[r²SCAN] In-doped 4H-SiC (P6₃mc, 1.3×10²¹ cm⁻³, 2.78% of C sites substituted), uncharged dopants in a regular array, each on a hexagonal site next to 4 silicon atoms, r2SCAN lattice as before doping, 3m symmetry at the dopant, SOC ignored (remark: not checked against measurements; another form is close in energy, and other methods may prefer it): band velocity relative to the undoped band's (corrected for the array's band folding, valence band, at the level that one hole per dopant would reach) = 0.91, spectral weight kept by the valence band after unfolding, at the nominal E_F for one hole per dopant = 76 %, share of the band on In (valence band, at the level that one hole per dopant would reach) = 0.4 %, share of the band on the replaced atom before doping (valence band, at the level that one hole per dopant would reach) = 2.1 %
[GGA-PBEsol] Mo (Im-3m), Os on Mo's site at the 1/2⟨111⟩ screw dislocation, Burgers vector 1/2⟨111⟩, line along ⟨111⟩, one defect per 8.1 Å of line: nearest-neighbor distance of Os at the dislocation core = 2.64 angstrom, Löwdin charge on Os at the dislocation core = 0.17 e, distance from the dislocation core center to the most stable site = 1.6 angstrom, ΔV/V (Voronoi) of its most favorable site in the clean core = 3.3 %
[optB88-vdW//rev-vdW-DF2] the reaction cyclo[C(C(C)(CH2))CHCHC(CH2)CHCH]* + O* → cyclo[C(C(C)(CH))CHCHC(CH2)CHCH]* + OH* on Ru(0001) (remark: the same calculation in rev-vdW-DF2 missed its lab check): barrier height from the separately adsorbed reactants = 1.80 eV
[r2SCAN with HSE06 band edges] zinc blende AlAs, Cl replacing As (Cl_As) (remark: a further charge may be stable): highest thermodynamically stable charge state = 2 e, lowest charge state that is stable = 0.00 e
[LAK on r2SCAN geometries] amorphous InGaZnO4 of low density (5.53 g/cm³), O vacancy (charge +1; the missing O was bonded to 3 In; nearest metals In at 2.1 Å, In at 2.3 Å, In at 2.4 Å, Ga at 3.6 Å and Zn at 3.7 Å) (remark: not checked against measurements; a learned potential made the glass; this form is never the stable one in HSE06): root-mean-square width of the entire electron spin resonance spectrum arising from indium, gallium and hydrogen hyperfine interactions = 522.9 mT, RMS field spread σ_B of the whole In, Ga and H EPR hyperfine pattern about its center of gravity (largest single-nucleus contribution excluded) = 24.6 mT, fractional spin participation ratio in a supercell of approximately 170 atoms = 0.039
[CCSD(T)//ωB97X-D3(BJ)] reaction Lu(OH)₃(g) + e⁻ → Lu(OH)₂(g) + OH⁻(g) (remark: not checked against measurements): thermochemical threshold at 0 K = 3.39 eV
[rev-vdW-DF2] the reaction SiHCl2* → SiCl2* + H* on Si-terminated TaSi2(10-12) (remark: this method missed its lab check): E_a from the adsorbed reactant = 0.20 eV
[r2SCAN-D4/SMD//B3LYP-D4 with 12 explicit outer waters] the aqueous half-reaction [VO(H2O)5]²⁺ + H⁺ + e⁻ ⇌ [V(OH)(H2O)5]²⁺ (remark: the method's mean absolute error on like measurements is 0.30 V; a structure keeps a stray imaginary mode): E° vs SHE = 0.13 V
[rev-vdW-DF2] atomic H adsorbed on Sc/Si-terminated ScSi(010) (axes c < a < b): minimum bond length from adsorbed-species hydrogen to surface scandium = 2.06 angstrom
[r²SCAN] interstitially incorporated Cu in amorphous Si₂N₂O, q = +1, mean over supercells (remark: not checked against measurements; a learned potential made the glass; the guest binds to a flaw of the glass in some cells): migration barrier over 10 Å from the lowest-energy site = 1.84 eV
[rev-vdW-DF2] In(NMe2)3 adsorbed on bare Cu(111), coverage 0.67 × 10¹⁴ cm⁻², molecular state (remark: the same calculation in r2SCAN+rVV10 missed its lab check; counts from the monomer, though the vapour can be largely dimers): E_ad (negative values indicate attraction to the surface) = -2.60 eV
[GGA-PBEsol] P42/nmc tetragonal Hf₀.₅Zr₀.₅O₂, La on 12.5% of cation sites, compensating O vacancies on 3.12% of O sites, epitaxially strained to the (111) plane of the polar phase at +2% biaxial strain, in its own lowest-energy orientation, single Hf₁₄Zr₁₄La₄O₆₂ SQS (remark: the same calculation in r2SCAN+rVV10 missed its lab check; the tetragonal cell is distorted, and is tetragonal only on average): mean strain-clamped static permittivity, electronic plus ionic = 36.3, strain-clamped static relative permittivity normal to the film, c axis at about 55° to the normal = 29.5, smallest principal component of the clamped static dielectric tensor = 28.3, median principal value of the static relative permittivity tensor, constant strain = 35.3, highest principal static k value at fixed strain = 45.4
[rev-vdW-DF2//r2SCAN+rVV10] clean TiN(100) surface, reaction Mo(C6H6)2 → C12H11Mo* + H* (by C-H scission, on the surface's metal atoms) at a full inhibitor layer of butanethiol (bound by BuSH → C4H9S* + ½ H2; 5.6 per nm²), less one molecule per cell,, 1.78 nm² surface unit cell (remark: not checked against measurements; a spectator ligand has slipped on or left its metal; a structure isn't fully relaxed; other bonds change too; the inhibitors move aside, over an unknown barrier; the reference layer relaxed to a lower form): reaction energy with the products still adsorbed, referenced to the separated reactants = 3.20 eV
[r2SCAN+rVV10] T-phase (P42/nmc) Hf₀.₅Zr₀.₅O₂ (100) film with 8 layers of metal ions and vacuum on both sides, indexed with a = 3.6 Å, b = 3.6 Å, c = 5.2 Å, Hf and Zr on alternating planes, each surface with 1 NH in place of O per 37 Å² (remark: not checked against measurements; the film left that phase as it relaxed, and what it became depends on the search): average net cation charge from Bader analysis in cation layer 1 from the surface, mean of both surfaces = 2.58 e, average net cation charge from Bader analysis in cation layer 2 from the surface, mean of both surfaces = 2.62 e, average net cation charge from Bader analysis in cation layer 3 from the surface, mean of both surfaces = 2.65 e, average net cation charge from Bader analysis in cation layer 4 from the surface, mean of both surfaces = 2.66 e
[r2SCAN-D4//ωB97X-D3(BJ)] the gas-phase dissociation HfCl3(OCH2CF3) → HfCl2(OCH2CF3) + Cl (remark: not checked against measurements): 0 K bond dissociation energy = 5.27 eV
[HSE] free-standing 1T-SnS₂ monolayer with In at the Sn site (remark: one charge is never the lowest in HSE06 (negative U); such values missed their lab check): charge-state transition level (+/0) referenced to the VBM = 1.27 eV, donor ionization energy (+/0) = 1.26 eV, absolute (+1/0) transition level (vacuum level = 0) = -6.18 eV, acceptor ionization energy (0/-) = 0.62 eV, charge-state transition level (0/-) under the CBM = 1.90 eV, absolute (0/-1) transition level (vacuum level = 0) = -6.82 eV
[GGA-PBEsol] cluster of 3 Al atoms on Rh(111), lowest-energy structure found, unreacted with the surface (remark: the same calculation in r2SCAN+rVV10 missed its lab check): energy per atom to break the cluster up completely into isolated adatoms on the surface = 0.16 eV, energy required to detach a single atom from the cluster onto the bare surface as an isolated adatom = 0.40 eV, energy per atom relative to the bulk metal = -1.10 eV, binding energy per atom relative to free atoms (positive = bound) = 4.91 eV
[LAK with a full core hole on r2SCAN geometries] amorphous mixed oxide of indium, gallium and zinc in the atomic proportions 1:3:6, O atom (neighbours Ga at 1.90 Å (which has 4 O), Zn at 1.99 Å (4 O), Zn at 2.02 Å (4 O), Zn at 2.10 Å (5 O)), defect-free, melt-quenched sample 4, broadened by 1 eV, energy scale aligned to the experimental peak of ZnO (remark: not checked against measurements; a learned potential made the glass): O K-edge XANES peak height (absolute cross section, peak 1 of 3) = 1.02 Mb, σ_peak (O K-edge, 2nd of 3 peaks) = 0.91 Mb, oxygen K-edge X-ray absorption cross section at peak 3 of 3 = 0.45 Mb
[PBEsol ΔSCF on r2SCAN+rVV10 geometries] dried amorphous SiO2, with strained, exposed Si and 1.4 free OH per nm², surface Si atom (bonded to 4 O, and to O of the adsorbate; 1.5 Å below the adsorbate-free surface's top heavy atom) beside intact adsorbed CF3COOH, coverage 0.69 per nm² (remark: its lab check passed, but had no case like this; one small patch, and a learned potential made the glass; the surface is metastable, as it has a lower form; at best metastable, as a reacted form is lower): E_B(Si 2p3/2) (adsorbate-free surface E_vac = 0, calibrated to one experimental line) = 109.20 eV, Si 2p3/2 CLS relative to the substrate component = 0.63 eV
[transition-state theory on rev-vdW-DF2//r2SCAN+rVV10] bare W(110) slab, reaction BuCHCH2 → C6H11* + H* (by C-H scission; BuCHCH2 = 1-hexene), A = 1.13 nm², P = 10 Pa (remark: this method missed its lab check on sticking probabilities; assumes that the H is carried off): log10(net TOF / s⁻¹) at 150 °C, without competing reactions = 4.4, log10(net TOF / s⁻¹) at 250 °C, without competing reactions = 4.4, log10(net TOF / s⁻¹) at 350 °C, without competing reactions = 4.4, log10(net TOF / s⁻¹) at 450 °C, without competing reactions = 4.3
[CCSD(T)//ωB97X-D3(BJ)] gas-phase ion-pair formation e⁻ + WCp → W⁺ + Cp⁻ + e⁻ (remark: not checked against measurements; some of this molecule's thresholds have a large triples correction; a ground state's spin is unsure; a structure keeps a stray imaginary mode): thermochemical threshold at 0 K = 9.26 eV
[rev-vdW-DF2] Mg_Rh defect 2.3 Å beneath the Al/Rh-terminated (110) surface of RhAl: Mg height above the topmost atoms of the clean surface = -2.00 angstrom, Mg displacement from the ideal lattice site = 0.26 angstrom, closest magnesium–aluminum contact distance = 2.69 angstrom, closest magnesium–rhodium contact distance = 2.71 angstrom, AIM atomic charge q_Mg = 1.49 e, maximal displacement magnitude among host atoms = 0.34 angstrom
[ωB97X-D3(BJ)] gaseous Al(acac)⁺, doublet, cation of: (acetylacetonato)aluminium: Hirshfeld charge on Al = 0.77 e, net Hirshfeld charge on the acetylacetonato ligand = 0.23 e, unpaired spin population on aluminum from Hirshfeld analysis = 0.90, Hirshfeld spin population on the acetylacetonato ligand = 0.10
[r2SCAN+rVV10] originally adsorbate-free bixbyite In₂O₃(111) following oxygen-to-bromine exchange (0.6 O removed per nm², 2 Br added per O removed), reaction O(surface) + Br2(g) → 2 Br(surface) + 1/2 O2(g), surface unit cell of 1.78 nm² (remark: not checked against measurements): mean energy of reaction for building up this coverage from zero = -2.22 eV